Simulation summary

Cu2PbGeS4 [No. 82], (001) biaxial strain, ε = -1.2%
functional: PET-MAD-S 1.6 (machine-learned potential)
ΔE vs. the undeformed cell: 0.930 meV atom⁻¹
direction-averaged in-plane stress σip (positive for tension): -0.578 GPa

zinc-blende InP [F-43m], +3.6% shear strain between [110] and [001]
functional: GGA-PBE
ΔE vs. the undeformed cell: 4.451 meV atom⁻¹
τ: 1.500 GPa

MgZnO2 [P3m1], +1.5% biaxial strain in the (0001) plane, other dimensions held
functional: SevenNet-l3i5 (machine-learned potential)
ΔE vs. the undeformed cell: 4.807 meV atom⁻¹
direction-averaged in-plane stress σip (positive for tension): 4.043 GPa

TaVN2 [No. 174], -0.75% [1-100] uniaxial strain
functional: PET-OMAD-S (machine-learned potential)
ΔE vs. the undeformed cell: 0.623 meV atom⁻¹
stress along the uniaxial loading direction (positive for tension): -2.704 GPa

In2GaAlO6 [R3], -3% uniaxial strain along [11-20]
functional: GGA-PBEsol
ΔE vs. the undeformed cell: 7.850 meV atom⁻¹
stress along the uniaxial loading direction (positive for tension): -7.518 GPa

MgCd2PAs [P3m1], +3.6% uniaxial strain along [11-20], other dimensions held
functional: SCAN
ΔE vs. the undeformed cell: 7.264 meV atom⁻¹
stress along the uniaxial loading direction (positive for tension): 3.338 GPa

Cd7ZnS8 [No. 156], (11-20) biaxial strain, ε = +0.8%
functional: Stillinger-Weber (force field)
ΔE vs. the undeformed cell: 1.313 meV atom⁻¹
direction-averaged in-plane stress σip (positive for tension): 1.081 GPa

CdZnTe2 [No. 156], -0.8% [1-100] uniaxial strain
functional: SevenNet-l3i5 (machine-learned potential)
ΔE vs. the undeformed cell: 0.242 meV atom⁻¹
stress along the uniaxial loading direction (positive for tension): -0.291 GPa

PdNi [No. 166], (0001) biaxial strain, ε = +0.75%
functional: MEAM (force field)
ΔE vs. the undeformed cell: 1.484 meV atom⁻¹
direction-averaged in-plane stress σip (positive for tension): 2.360 GPa

Hf5ZrN6 [No. 187], (0001) biaxial strain, ε∥ = -3%, ε⊥ = 0
functional: PET-MAD-S 1.6 (machine-learned potential)
ΔE vs. the undeformed cell: 39.25 meV atom⁻¹
direction-averaged in-plane stress σip (positive for tension): -20.12 GPa

CaMn4O8 [No. 166], (0001) biaxial strain, ε = -0.5%
functional: SevenNet-0 (machine-learned potential)
ΔE vs. the undeformed cell: 0.463 meV atom⁻¹
direction-averaged in-plane stress σip (positive for tension): -1.116 GPa

HfGe2TiO8 [No. 25], +2% [010] uniaxial strain
functional: PBE+D3(BJ)
ΔE vs. the undeformed cell: 2.228 meV atom⁻¹
stress along the uniaxial loading direction (positive for tension): 3.456 GPa

Zn6S2Se3Te [No. 8], -2.4% [010] uniaxial strain
functional: Stillinger-Weber (force field)
ΔE vs. the undeformed cell: 3.977 meV atom⁻¹
stress along the uniaxial loading direction (positive for tension): -2.311 GPa

SiGe [Pmma], -1.6% uniaxial strain along [001]
functional: GFN1-xTB (tight binding)
ΔE vs. the undeformed cell: 1.380 meV atom⁻¹
stress along the uniaxial loading direction (positive for tension): -1.172 GPa

ScCdInO4 [No. 160], (0001) biaxial strain, ε = +1.6%
functional: SevenNet-l3i5+D3(BJ) (machine-learned potential)
ΔE vs. the undeformed cell: 5.330 meV atom⁻¹
direction-averaged in-plane stress σip (positive for tension): 3.727 GPa

RuPdGe2 [No. 4], (001) biaxial strain, ε = -1.2%
functional: MACE-MPA-0 (machine-learned potential)
ΔE vs. the undeformed cell: 2.471 meV atom⁻¹
direction-averaged in-plane stress σip (positive for tension): -2.239 GPa